Simulation summary

With r²SCAN, we obtain for ScCoB2 [Cmcm] (spin-orbit: if heavy) a logarithmic average phonon frequency ω_log of 36.6 meV and a λep⟨(ħω)²⟩ in r²SCAN, including any correction for spin–orbit coupling of 657 meV².
Calculations on cubic La3Au3Bi2Sb2 [I2_13, no. 199] (temperature: 900, bands: hse06, carriers: holes, doping: 19) with r²SCAN's bands fitted to HSE06's (with spin-orbit coupling) yield a band gap used in the calculation (HSE06 with spin-orbit coupling) of 0.57 eV.
Calculations on tetragonal MnFeSi3 [P-4c2, no. 116] with r²SCAN yield a ρ of 5.32 g cm⁻³, a ΔE vs. competing phases of 178 meV atom⁻¹, a cohesive energy of the solid of 4.50 eV per atom and an electronic DOS g(EF) of 0.29 per eV per atom.
With r²SCANh, we obtain for monoclinic PrNdW2N6 [P2_1/m, no. 11] (remark: 4f moments left out) a magnetic moment of 0.00 μB per atom.
With HSE06 with spin-orbit coupling, we obtain for orthorhombic HfTe5 [Pmmn, no. 59] a HSE06+SOC band gap of 0.00 eV and a HSE06 topological band gap of 0.00 eV.
With r²SCAN+rVV10, we obtain for orthorhombic Ca2PbS3 [Cmcm, no. 63] a magnetic moment of 0.00 μB per atom.
With optB86b-vdW, we obtain for trigonal LiB2C2 [P-3m1, no. 164] a calculated band gap of 0.00 eV.
Calculations on AgGa2Si2As5 [C2] with Slack's formula on r²SCAN's elastic constants yield a κ_lat at room temperature from Slack's equation of 6.8 W m⁻¹ K⁻¹.